First-principles data

At the r²SCAN on HSE06 geometries level, Mn on Ga's site next to a vacancy of N in wurtzite GaN [P63mc] (charge 0, spin 5/2, about Cs symmetry, nucleus: Mn with 3 N at 2.06 Å, part of the defect and with the most spin) (remark: transition-metal guests' couplings missed their lab check; the orbital term is left out, and may be large) shows an isotropic part of the manganese-55 hyperfine interaction of -42.8 MHz and a ⁵⁵Mn dipolar HFC constant (A∥ − A$_{iso}$)/2 of -4.94 MHz.